RbHf<sub>4</sub>Ta<sub>2</sub>N<sub>9</sub> (Cmmm) by r²SCAN → density 10.09 g/cc, E<sub>compound</sub> − E<sub>competing</sub> phases 175 meV per atom, cohesive energy 6.73 eV per atom, electronic density of states at the Fermi level N(E<sub>F</sub>) 0.11 per eV per atom
Y2TiSb4F30 (C2/m) by r²SCAN → density 3.96 g/cc, E<sub>compound</sub> − E<sub>competing</sub> phases -6 meV per atom, cohesive energy 4.37 eV per atom
BiRhS (P2<sub>1</sub>/c) by r²SCAN → density 9.05 g/cc, cohesive energy 3.90 eV per atom; vs measured: BiRhS (pyrite-type derivative, P213): density 9.88 g/cm³ (298 K, X-ray density)
Cs2SrF4 (Pbam) by r²SCAN → density 4.27 g/cc, E<sub>compound</sub> − E<sub>competing</sub> phases 37 meV per atom, cohesive energy 4.37 eV per atom